W2MoCo3 (Pmm2, orthorhombic) (at p = 1.5 GPa) was studied in r2SCAN+rVV10, where its density of states N(E) averaged over approximately E_F ± 0.2 eV equals 1.065 states/eV per atom.